Simulation summary

- triclinic InSn2VCl8 (#2): r²SCAN+U+rVV10 m*_DOS (electrons) 4.2 m0, effective conduction band density of states (300 K) 2.2e+20 cm⁻³, ΔE to next CB (same spin) 1.25 eV, separation between the spin-up and spin-down conduction band minima 1.26 eV, mh* 3.2 m0, valence-band density-of-states effective mass 5.0 m0